DFT results

- cubic ZrAuAl (F4̄3m): DFT-LDA conduction-band effective mass 0.31 m_0